Calculated properties

1. monoclinic In₂SnI₂Br₂ (C2/m, No. 12): r2SCAN+rVV10 cell volume per atom 36.4 Å^3/atom